MACE-MPA-0 (machine-learned potential) run on Ba2SmCu3O7 (Pmmm), biaxial ε∥ = +2.4%, (001) plane finished: direction-averaged in-plane stress σip (positive for tension) = 5.745 GPa